Relaxed structures from a DFT study of Mg at the Σ11 (332)[1-10] symmetric tilt grain boundary in fcc Cu

They can include metastable forms and reference structures, such as a clean host or a free molecule. Learned potentials proposed many of the starting structures, and made any amorphous part.

A periodic cell (Cu247Mg), relaxed in r2SCAN with the first 40 atoms held:
248
Lattice="10.1135 0 0 5.0567 11.8591 0 0 0 24.1077" pbc="T T T"
Cu 1.264 0.145 0.593
Cu 3.793 0.145 0.593
Cu 6.321 0.145 0.593
Cu 8.849 0.145 0.593
Cu 2.528 2.314 0.646
Cu 5.057 2.314 0.646
Cu 7.585 2.314 0.646
Cu 10.113 2.314 0.646
Cu 3.793 4.415 1.07
Cu 6.321 4.415 1.07
Cu 8.849 4.415 1.07
Cu 11.377 4.415 1.07
Cu 5.057 6.715 1.414
Cu 7.585 6.715 1.414
Cu 10.113 6.715 1.414
Cu 12.641 6.715 1.414
Cu 6.321 8.959 1.498
Cu 8.849 8.959 1.498
Cu 11.377 8.959 1.498
Cu 13.906 8.959 1.498
Cu 3.793 3.03 22.609
Cu 6.321 3.03 22.609
Cu 8.849 3.03 22.609
Cu 11.377 3.03 22.609
Cu 2.528 0.786 22.694
Cu 5.057 0.786 22.694
Cu 7.585 0.786 22.694
Cu 10.113 0.786 22.694
Cu 6.321 10.344 23.037
Cu 8.849 10.344 23.037
Cu 11.377 10.344 23.037
Cu 13.906 10.344 23.037
Cu 3.793 6.074 23.515
Cu 6.321 6.074 23.515
Cu 8.849 6.074 23.515
Cu 11.377 6.074 23.515
Cu 5.057 8.244 23.462
Cu 7.585 8.244 23.462
Cu 10.113 8.244 23.462
Cu 12.641 8.244 23.462
Cu 5.057 10.941 2.355
Cu 7.586 10.947 2.364
Cu 10.114 10.947 2.365
Cu 12.641 10.947 2.364
Cu 1.265 1.303 2.697
Cu 3.793 1.303 2.702
Cu 6.32 1.303 2.702
Cu 8.848 1.303 2.696
Cu 2.529 3.446 2.982
Cu 5.056 3.446 2.985
Cu 7.584 3.446 2.982
Cu 10.113 3.446 2.98
Cu 6.319 5.65 3.289
Cu 8.85 5.649 3.291
Cu 11.378 5.65 3.291
Cu 3.795 5.65 3.289
Cu 5.058 7.884 3.571
Cu 7.588 7.884 3.573
Cu 10.114 7.886 3.575
Cu 12.64 7.884 3.573
Cu 6.322 9.933 4.179
Cu 8.849 9.94 4.186
Cu 11.377 9.94 4.187
Cu 13.904 9.933 4.18
Cu 2.526 0.227 4.625
Cu 5.055 0.227 4.625
Cu 7.584 0.227 4.625
Cu 10.112 0.214 4.596
Cu 1.264 2.406 4.914
Cu 3.79 2.406 4.926
Cu 6.321 2.406 4.926
Cu 8.848 2.405 4.914
Cu 2.536 4.595 5.195
Cu 5.057 4.591 5.205
Cu 7.578 4.595 5.195
Cu 10.114 4.589 5.199
Cu 3.793 6.787 5.505
Cu 6.322 6.787 5.505
Cu 8.852 6.782 5.51
Cu 11.377 6.782 5.511
Cu 5.057 8.893 6.014
Cu 7.589 8.895 6.019
Cu 10.114 8.898 6.021
Cu 12.639 8.895 6.019
Cu 6.322 10.99 6.534
Cu 8.848 11.005 6.549
Cu 11.378 11.005 6.549
Cu 13.904 10.991 6.535
Cu 10.114 1.31 6.806
Cu 2.522 1.344 6.862
Cu 5.058 1.341 6.854
Cu 7.593 1.343 6.862
Cu 3.801 3.53 7.134
Cu 6.318 3.53 7.134
Cu 8.83 3.541 7.109
Cu 11.402 3.541 7.11
Cu 2.54 5.716 7.425
Cu 5.059 5.715 7.426
Cu 7.579 5.715 7.425
Cu 10.116 5.693 7.434
Cu 8.854 7.847 7.85
Cu 11.376 7.848 7.85
Cu 3.796 7.86 7.849
Cu 6.321 7.86 7.849
Cu 5.057 9.896 8.49
Cu 7.597 9.884 8.492
Cu 10.113 9.895 8.492
Cu 12.631 9.884 8.493
Cu 1.294 0.233 8.758
Cu 8.822 0.234 8.758
Cu 3.802 0.276 8.773
Cu 6.314 0.276 8.773
Cu 2.576 2.487 9.09
Cu 5.06 2.49 9.076
Cu 7.544 2.488 9.089
Mg 10.117 2.465 9.108
Cu 3.804 4.65 9.348
Cu 6.314 4.651 9.348
Cu 8.822 4.685 9.352
Cu 11.41 4.685 9.352
Cu 5.058 6.872 9.682
Cu 7.577 6.883 9.685
Cu 10.115 6.869 9.684
Cu 12.652 6.883 9.685
Cu 6.317 8.85 10.58
Cu 8.85 8.831 10.589
Cu 11.376 8.831 10.589
Cu 3.796 8.85 10.579
Cu 5.058 11.111 10.646
Cu 7.592 11.074 10.656
Cu 10.115 11.071 10.655
Cu 12.637 11.074 10.656
Cu 3.814 1.526 11.009
Cu 6.311 1.526 11.009
Cu 1.314 1.522 11.092
Cu 8.81 1.523 11.093
Cu 2.527 3.644 11.398
Cu 5.06 3.64 11.4
Cu 7.592 3.644 11.397
Cu 10.117 3.655 11.466
Cu 3.794 5.809 11.455
Cu 6.322 5.81 11.455
Cu 8.851 5.826 11.462
Cu 11.379 5.825 11.462
Cu 5.058 9.523 12.717
Cu 7.59 9.535 12.721
Cu 10.114 9.548 12.722
Cu 12.639 9.536 12.721
Cu 6.317 11.665 12.671
Cu 8.848 11.71 12.656
Cu 11.38 11.71 12.656
Cu 13.912 11.665 12.671
Cu 3.789 7.439 13.142
Cu 6.323 7.439 13.142
Cu 8.851 7.45 13.148
Cu 11.375 7.45 13.148
Cu 3.794 2.904 13.539
Cu 6.324 2.903 13.539
Cu 5.058 5.148 13.462
Cu 2.529 5.152 13.465
Cu 7.587 5.152 13.465
Cu 10.114 5.173 13.481
Cu 1.268 2.916 13.57
Cu 8.851 2.915 13.569
Cu 2.526 0.917 14.415
Cu 5.058 0.92 14.417
Cu 7.59 0.917 14.414
Cu 10.115 0.916 14.414
Cu 6.319 10.548 14.777
Cu 13.908 10.548 14.776
Cu 8.849 10.557 14.764
Cu 11.378 10.557 14.764
Cu 5.057 8.404 15.055
Cu 7.585 8.41 15.057
Cu 10.114 8.414 15.058
Cu 12.643 8.41 15.057
Cu 3.794 6.205 15.358
Cu 6.32 6.205 15.358
Cu 8.846 6.211 15.365
Cu 11.381 6.211 15.365
Cu 2.532 3.979 15.631
Cu 5.058 3.975 15.626
Cu 7.585 3.979 15.631
Cu 10.115 3.984 15.638
Cu 1.264 1.928 16.238
Cu 3.793 1.926 16.239
Cu 6.324 1.926 16.239
Cu 8.852 1.928 16.238
Cu 5.058 11.638 16.676
Cu 7.586 11.637 16.675
Cu 10.115 11.636 16.672
Cu 12.643 11.637 16.674
Cu 6.322 9.452 16.988
Cu 8.851 9.455 16.984
Cu 11.38 9.455 16.984
Cu 13.909 9.452 16.988
Cu 5.057 7.266 17.274
Cu 7.584 7.268 17.276
Cu 10.114 7.269 17.275
Cu 12.644 7.268 17.276
Cu 3.795 5.073 17.577
Cu 6.322 5.073 17.577
Cu 8.85 5.075 17.58
Cu 11.38 5.074 17.58
Cu 2.529 2.964 18.082
Cu 5.058 2.964 18.081
Cu 7.586 2.964 18.081
Cu 10.114 2.964 18.083
Cu 1.264 0.857 18.592
Cu 3.792 0.856 18.591
Cu 6.32 0.856 18.591
Cu 8.849 0.857 18.592
Cu 5.057 10.523 18.903
Cu 7.586 10.522 18.902
Cu 10.114 10.523 18.901
Cu 12.643 10.522 18.902
Cu 3.792 8.337 19.196
Cu 6.319 8.337 19.196
Cu 8.848 8.338 19.194
Cu 11.377 8.338 19.194
Cu 5.056 6.155 19.498
Cu 7.584 6.156 19.499
Cu 10.113 6.156 19.498
Cu 12.642 6.156 19.499
Cu 3.793 4.004 19.924
Cu 6.321 4.003 19.923
Cu 8.849 4.004 19.925
Cu 11.378 4.004 19.925
Cu 2.528 1.953 20.532
Cu 5.056 1.953 20.532
Cu 7.585 1.952 20.532
Cu 10.113 1.953 20.532
Cu 6.322 11.581 20.813
Cu 8.85 11.581 20.813
Cu 11.379 11.581 20.813
Cu 13.907 11.581 20.813
Cu 5.057 9.38 21.125
Cu 7.585 9.379 21.125
Cu 10.114 9.38 21.124
Cu 12.642 9.379 21.125
Cu 3.794 7.236 21.414
Cu 6.322 7.235 21.414
Cu 8.85 7.236 21.413
Cu 11.378 7.236 21.413
Cu 2.529 5.015 21.746
Cu 5.057 5.015 21.746
Cu 7.585 5.015 21.746
Cu 10.114 5.016 21.746

A slab (Cu247Mg), relaxed in r2SCAN with the first 40 atoms held:
248
Lattice="10.1135 0 0 5.0567 11.8591 0 0 0 36.2" pbc="T T F"
Cu 3.795 3.041 16.538
Cu 6.323 3.041 16.538
Cu 8.852 3.041 16.538
Cu 11.379 3.041 16.538
Cu 2.531 0.816 16.65
Cu 5.059 0.816 16.65
Cu 7.587 0.816 16.65
Cu 10.115 0.816 16.65
Cu 6.323 10.397 17.02
Cu 8.852 10.397 17.02
Cu 11.379 10.397 17.02
Cu 13.908 10.397 17.02
Cu 3.795 6.149 17.54
Cu 6.323 6.149 17.54
Cu 8.852 6.149 17.54
Cu 11.379 6.149 17.54
Cu 5.059 8.313 17.496
Cu 7.587 8.313 17.496
Cu 10.115 8.313 17.496
Cu 12.644 8.313 17.496
Cu 1.266 0.22 18.663
Cu 3.795 0.22 18.663
Cu 6.323 0.22 18.663
Cu 8.852 0.22 18.663
Cu 2.531 2.384 18.707
Cu 5.059 2.384 18.707
Cu 7.587 2.384 18.707
Cu 10.115 2.384 18.707
Cu 3.795 4.467 19.183
Cu 6.323 4.467 19.183
Cu 8.852 4.467 19.183
Cu 11.379 4.467 19.183
Cu 5.059 6.745 19.553
Cu 7.587 6.745 19.553
Cu 10.115 6.745 19.553
Cu 12.644 6.745 19.553
Cu 6.323 8.971 19.665
Cu 8.852 8.971 19.665
Cu 11.379 8.971 19.665
Cu 13.908 8.971 19.665
Cu 6.32 11.564 6.496
Cu 8.848 11.563 6.495
Cu 11.376 11.564 6.495
Cu 13.905 11.563 6.495
Cu 5.055 9.448 6.797
Cu 7.584 9.448 6.797
Cu 10.112 9.448 6.797
Cu 12.64 9.448 6.797
Cu 3.791 7.311 7.147
Cu 6.32 7.311 7.147
Cu 8.848 7.311 7.147
Cu 11.377 7.311 7.147
Cu 2.527 5.165 7.499
Cu 5.055 5.165 7.499
Cu 7.584 5.165 7.5
Cu 10.112 5.165 7.499
Cu 3.792 3.021 7.85
Cu 6.32 3.021 7.851
Cu 8.849 3.021 7.851
Cu 11.377 3.021 7.851
Cu 2.528 0.906 8.239
Cu 5.056 0.906 8.239
Cu 7.584 0.906 8.239
Cu 10.113 0.906 8.239
Cu 6.321 10.575 8.701
Cu 8.849 10.575 8.701
Cu 11.378 10.575 8.701
Cu 13.906 10.575 8.701
Cu 5.057 8.391 9.039
Cu 7.586 8.391 9.039
Cu 10.114 8.391 9.039
Cu 12.642 8.391 9.039
Cu 3.792 6.219 9.393
Cu 6.321 6.219 9.393
Cu 8.849 6.219 9.393
Cu 11.378 6.219 9.393
Cu 2.529 4.052 9.755
Cu 5.058 4.052 9.755
Cu 7.586 4.052 9.756
Cu 10.115 4.052 9.756
Cu 1.266 1.911 10.168
Cu 3.794 1.911 10.168
Cu 6.323 1.911 10.168
Cu 8.851 1.911 10.168
Cu 5.06 11.649 10.591
Cu 7.588 11.649 10.591
Cu 10.116 11.649 10.591
Cu 12.645 11.649 10.591
Cu 6.324 9.474 10.937
Cu 8.852 9.474 10.936
Cu 11.381 9.474 10.936
Cu 13.909 9.474 10.937
Cu 5.06 7.298 11.288
Cu 7.588 7.298 11.287
Cu 10.117 7.298 11.287
Cu 12.645 7.298 11.287
Cu 3.796 5.125 11.655
Cu 6.324 5.125 11.655
Cu 8.852 5.125 11.655
Cu 11.381 5.125 11.655
Cu 2.53 2.976 12.063
Cu 5.058 2.976 12.063
Cu 7.587 2.976 12.063
Cu 10.115 2.976 12.063
Cu 1.264 0.861 12.524
Cu 3.793 0.861 12.523
Cu 6.321 0.861 12.524
Cu 8.849 0.862 12.524
Cu 5.056 10.546 12.851
Cu 7.585 10.546 12.851
Cu 10.113 10.546 12.851
Cu 12.641 10.546 12.851
Cu 3.791 8.378 13.188
Cu 6.32 8.378 13.188
Cu 8.848 8.378 13.188
Cu 11.376 8.378 13.188
Cu 5.056 6.207 13.546
Cu 7.584 6.207 13.546
Cu 10.113 6.207 13.546
Cu 12.641 6.207 13.546
Cu 3.793 4.03 13.946
Cu 6.322 4.03 13.946
Cu 8.85 4.03 13.946
Cu 11.378 4.03 13.946
Cu 2.529 1.956 14.468
Cu 5.058 1.956 14.468
Cu 7.586 1.956 14.468
Cu 10.114 1.956 14.468
Cu 6.323 11.606 14.767
Cu 8.851 11.606 14.766
Cu 11.379 11.606 14.767
Cu 13.908 11.605 14.767
Cu 5.058 9.427 15.109
Cu 7.587 9.427 15.109
Cu 10.115 9.427 15.109
Cu 12.643 9.427 15.11
Cu 3.795 7.3 15.439
Cu 6.323 7.3 15.44
Cu 8.851 7.3 15.439
Cu 11.38 7.3 15.44
Cu 2.53 5.069 15.776
Cu 5.059 5.068 15.776
Cu 7.587 5.068 15.776
Cu 10.116 5.069 15.775
Cu 5.058 10.998 20.427
Cu 7.588 10.998 20.426
Cu 10.116 10.998 20.43
Cu 12.643 10.998 20.43
Cu 1.266 1.369 20.763
Cu 3.796 1.37 20.765
Cu 6.323 1.37 20.766
Cu 8.85 1.37 20.764
Cu 2.53 3.498 21.093
Cu 5.058 3.498 21.093
Cu 7.586 3.498 21.093
Cu 10.115 3.498 21.093
Cu 3.794 5.677 21.435
Cu 6.322 5.677 21.436
Cu 8.85 5.677 21.435
Cu 11.379 5.676 21.435
Cu 5.057 7.887 21.734
Cu 7.585 7.887 21.733
Cu 10.114 7.888 21.735
Cu 12.641 7.888 21.735
Cu 6.32 9.961 22.254
Cu 8.851 9.96 22.261
Cu 11.377 9.96 22.266
Cu 13.904 9.96 22.26
Cu 2.529 0.276 22.657
Cu 5.057 0.276 22.663
Cu 7.581 0.276 22.664
Cu 10.109 0.276 22.657
Cu 1.261 2.447 23.011
Cu 3.79 2.449 23.014
Cu 8.846 2.449 23.014
Cu 6.318 2.451 23.016
Cu 2.526 4.618 23.351
Cu 5.054 4.619 23.351
Cu 7.583 4.619 23.351
Cu 10.111 4.618 23.351
Cu 3.79 6.794 23.676
Cu 6.319 6.793 23.679
Cu 8.847 6.794 23.676
Cu 11.375 6.794 23.675
Cu 5.056 8.909 24.135
Cu 7.584 8.909 24.135
Cu 10.114 8.907 24.149
Cu 12.639 8.907 24.148
Cu 6.322 11.059 24.543
Cu 11.378 11.049 24.567
Cu 8.855 11.053 24.555
Cu 13.902 11.053 24.554
Cu 2.53 1.368 24.913
Cu 5.059 1.37 24.916
Cu 7.584 1.37 24.915
Cu 10.113 1.368 24.913
Cu 3.794 3.543 25.263
Cu 6.322 3.546 25.268
Cu 8.849 3.544 25.263
Cu 11.378 3.54 25.258
Cu 2.529 5.722 25.605
Cu 5.057 5.723 25.61
Cu 7.585 5.723 25.61
Cu 10.114 5.721 25.605
Cu 3.793 7.849 26.029
Cu 8.847 7.849 26.028
Cu 11.377 7.846 26.049
Cu 6.32 7.851 26.03
Cu 5.056 9.993 26.441
Cu 7.583 9.993 26.441
Cu 10.124 9.967 26.489
Cu 12.628 9.968 26.488
Cu 1.261 0.296 26.809
Cu 3.791 0.292 26.808
Cu 6.318 0.286 26.813
Cu 8.845 0.293 26.808
Cu 2.527 2.463 27.162
Cu 5.057 2.458 27.166
Cu 7.58 2.458 27.166
Cu 10.11 2.463 27.162
Cu 3.798 4.634 27.497
Cu 6.318 4.644 27.502
Cu 8.839 4.635 27.497
Cu 11.375 4.637 27.487
Cu 10.082 6.815 27.927
Cu 12.666 6.815 27.927
Cu 5.063 6.836 27.954
Cu 7.572 6.836 27.954
Cu 3.829 8.957 28.346
Cu 6.318 8.961 28.35
Cu 8.806 8.959 28.346
Cu 5.056 11.111 28.706
Cu 7.578 11.111 28.706
Cu 10.096 11.129 28.711
Cu 12.652 11.129 28.711
Mg 11.374 8.804 29.029
Cu 1.26 1.399 29.058
Cu 3.782 1.405 29.06
Cu 6.317 1.397 29.064
Cu 8.853 1.405 29.06
Cu 2.519 3.544 29.402
Cu 5.05 3.535 29.409
Cu 7.584 3.535 29.409
Cu 10.115 3.544 29.402
Cu 6.317 5.644 29.707
Cu 3.786 5.657 29.703
Cu 8.847 5.657 29.703
Cu 11.373 5.685 29.679

A slab (Cu247Mg), relaxed in r2SCAN with the first 40 atoms held:
248
Lattice="10.1135 0 0 5.0567 11.8591 0 0 0 36.2" pbc="T T F"
Cu 3.795 3.041 16.538
Cu 6.323 3.041 16.538
Cu 8.852 3.041 16.538
Cu 11.379 3.041 16.538
Cu 2.531 0.816 16.65
Cu 5.059 0.816 16.65
Cu 7.587 0.816 16.65
Cu 10.115 0.816 16.65
Cu 6.323 10.397 17.02
Cu 8.852 10.397 17.02
Cu 11.379 10.397 17.02
Cu 13.908 10.397 17.02
Cu 3.795 6.149 17.54
Cu 6.323 6.149 17.54
Cu 8.852 6.149 17.54
Cu 11.379 6.149 17.54
Cu 5.059 8.313 17.496
Cu 7.587 8.313 17.496
Cu 10.115 8.313 17.496
Cu 12.644 8.313 17.496
Cu 1.266 0.22 18.663
Cu 3.795 0.22 18.663
Cu 6.323 0.22 18.663
Cu 8.852 0.22 18.663
Cu 2.531 2.384 18.707
Cu 5.059 2.384 18.707
Cu 7.587 2.384 18.707
Cu 10.115 2.384 18.707
Cu 3.795 4.467 19.183
Cu 6.323 4.467 19.183
Cu 8.852 4.467 19.183
Cu 11.379 4.467 19.183
Cu 5.059 6.745 19.553
Cu 7.587 6.745 19.553
Cu 10.115 6.745 19.553
Cu 12.644 6.745 19.553
Cu 6.323 8.971 19.665
Cu 8.852 8.971 19.665
Cu 11.379 8.971 19.665
Cu 13.908 8.971 19.665
Cu 6.32 11.563 6.495
Cu 8.848 11.563 6.495
Cu 11.377 11.563 6.495
Cu 13.905 11.563 6.495
Cu 5.056 9.448 6.797
Cu 7.584 9.448 6.797
Cu 10.113 9.448 6.797
Cu 12.641 9.448 6.797
Cu 3.792 7.311 7.147
Cu 6.321 7.311 7.147
Cu 8.849 7.311 7.147
Cu 11.377 7.311 7.147
Cu 2.528 5.165 7.499
Cu 5.056 5.165 7.499
Cu 7.585 5.165 7.499
Cu 10.113 5.165 7.499
Cu 3.793 3.02 7.85
Cu 6.321 3.02 7.85
Cu 11.378 3.02 7.85
Cu 8.849 3.02 7.85
Cu 2.528 0.906 8.238
Cu 5.056 0.906 8.238
Cu 7.585 0.906 8.238
Cu 10.113 0.906 8.239
Cu 6.322 10.574 8.701
Cu 8.85 10.574 8.701
Cu 11.378 10.574 8.701
Cu 13.907 10.574 8.701
Cu 5.058 8.39 9.039
Cu 7.586 8.39 9.039
Cu 10.115 8.391 9.039
Cu 12.643 8.391 9.039
Cu 3.793 6.219 9.393
Cu 6.322 6.219 9.393
Cu 8.85 6.219 9.393
Cu 11.378 6.219 9.393
Cu 2.53 4.052 9.755
Cu 5.059 4.052 9.755
Cu 7.587 4.052 9.755
Cu 10.115 4.052 9.755
Cu 1.267 1.911 10.167
Cu 3.795 1.911 10.167
Cu 6.323 1.911 10.167
Cu 8.852 1.911 10.167
Cu 5.06 11.649 10.591
Cu 7.589 11.649 10.591
Cu 10.117 11.649 10.591
Cu 12.645 11.649 10.591
Cu 6.325 9.474 10.937
Cu 8.853 9.474 10.936
Cu 11.381 9.474 10.936
Cu 13.91 9.474 10.936
Cu 5.061 7.298 11.287
Cu 7.589 7.298 11.287
Cu 10.117 7.298 11.287
Cu 12.646 7.298 11.287
Cu 3.796 5.125 11.655
Cu 6.325 5.125 11.654
Cu 8.853 5.125 11.654
Cu 11.381 5.125 11.654
Cu 2.53 2.976 12.063
Cu 5.059 2.976 12.063
Cu 7.587 2.975 12.063
Cu 10.116 2.976 12.063
Cu 1.265 0.861 12.523
Cu 3.793 0.861 12.523
Cu 6.322 0.861 12.523
Cu 8.85 0.861 12.523
Cu 5.057 10.546 12.851
Cu 7.585 10.546 12.851
Cu 10.114 10.546 12.851
Cu 12.642 10.546 12.851
Cu 3.792 8.378 13.187
Cu 6.32 8.378 13.188
Cu 8.849 8.378 13.187
Cu 11.377 8.378 13.187
Cu 5.057 6.207 13.545
Cu 7.585 6.207 13.546
Cu 10.113 6.207 13.546
Cu 12.642 6.207 13.546
Cu 3.793 4.029 13.945
Cu 6.322 4.029 13.945
Cu 8.85 4.029 13.945
Cu 11.379 4.029 13.945
Cu 2.53 1.956 14.467
Cu 5.058 1.956 14.467
Cu 7.586 1.956 14.467
Cu 10.115 1.956 14.467
Cu 6.323 11.606 14.767
Cu 8.851 11.605 14.767
Cu 11.38 11.605 14.767
Cu 13.908 11.605 14.767
Cu 5.058 9.427 15.109
Cu 7.587 9.427 15.11
Cu 10.115 9.427 15.109
Cu 12.643 9.427 15.109
Cu 3.795 7.3 15.439
Cu 6.324 7.3 15.439
Cu 8.852 7.3 15.439
Cu 11.38 7.3 15.44
Cu 2.531 5.068 15.776
Cu 5.059 5.069 15.776
Cu 7.588 5.069 15.776
Cu 10.116 5.069 15.775
Cu 5.059 11 20.429
Cu 7.588 11 20.428
Cu 10.116 10.999 20.427
Cu 12.644 10.999 20.427
Cu 1.267 1.371 20.764
Cu 3.795 1.37 20.764
Cu 6.324 1.37 20.764
Cu 8.852 1.37 20.763
Cu 2.53 3.498 21.097
Cu 5.059 3.497 21.093
Cu 7.587 3.497 21.093
Cu 10.115 3.498 21.097
Cu 3.794 5.676 21.437
Cu 6.323 5.675 21.435
Cu 8.852 5.676 21.437
Cu 11.379 5.676 21.438
Cu 5.058 7.886 21.734
Cu 7.587 7.886 21.734
Cu 10.115 7.885 21.736
Cu 12.643 7.885 21.736
Cu 6.322 9.962 22.256
Cu 8.851 9.961 22.257
Cu 11.378 9.959 22.257
Cu 13.905 9.96 22.257
Cu 2.527 0.279 22.661
Cu 5.056 0.277 22.658
Cu 7.584 0.277 22.658
Cu 10.113 0.279 22.662
Cu 1.263 2.448 23.017
Cu 3.791 2.447 23.014
Cu 6.32 2.447 23.015
Cu 8.848 2.446 23.014
Cu 2.527 4.617 23.358
Cu 5.056 4.616 23.351
Cu 7.585 4.616 23.351
Cu 10.113 4.617 23.358
Cu 3.792 6.79 23.68
Cu 6.321 6.792 23.676
Cu 8.85 6.79 23.679
Cu 11.377 6.789 23.683
Cu 5.058 8.909 24.134
Cu 7.587 8.91 24.134
Cu 10.115 8.905 24.14
Cu 12.642 8.905 24.14
Cu 11.38 11.053 24.55
Cu 6.324 11.057 24.553
Cu 8.853 11.055 24.552
Cu 13.908 11.055 24.551
Cu 2.531 1.371 24.923
Cu 5.06 1.366 24.917
Cu 7.588 1.366 24.916
Cu 10.117 1.371 24.923
Cu 3.796 3.54 25.261
Cu 6.324 3.542 25.266
Cu 8.851 3.54 25.262
Cu 11.38 3.546 25.274
Cu 2.53 5.718 25.621
Cu 5.06 5.719 25.608
Cu 7.587 5.719 25.608
Cu 10.118 5.718 25.621
Cu 3.798 7.844 26.026
Cu 6.322 7.848 26.021
Cu 8.847 7.844 26.026
Cu 11.379 7.838 26.037
Cu 5.056 9.983 26.451
Cu 7.587 9.983 26.451
Cu 10.116 9.977 26.453
Cu 12.641 9.976 26.453
Cu 1.264 0.294 26.818
Cu 3.792 0.289 26.814
Cu 6.321 0.283 26.81
Cu 8.85 0.289 26.814
Cu 2.526 2.47 27.174
Cu 5.057 2.456 27.165
Cu 7.586 2.456 27.165
Cu 10.117 2.47 27.174
Cu 3.793 4.636 27.491
Cu 6.321 4.639 27.502
Cu 8.848 4.636 27.491
Cu 11.377 4.667 27.546
Cu 5.067 6.84 27.945
Cu 7.572 6.84 27.945
Cu 10.096 6.829 27.959
Cu 12.657 6.83 27.959
Cu 8.846 8.944 28.359
Cu 11.377 8.927 28.367
Cu 13.907 8.944 28.359
Cu 6.32 8.954 28.351
Cu 5.056 11.097 28.708
Cu 7.582 11.097 28.708
Cu 10.112 11.084 28.705
Cu 12.64 11.083 28.705
Cu 1.263 1.395 29.064
Cu 3.792 1.376 29.059
Cu 6.32 1.364 29.056
Cu 8.847 1.376 29.059
Cu 2.536 3.534 29.413
Cu 5.064 3.497 29.41
Cu 7.574 3.497 29.41
Cu 10.103 3.534 29.412
Cu 3.864 5.621 29.688
Cu 6.319 5.628 29.706
Cu 8.774 5.621 29.688
Mg 11.376 5.865 30.063
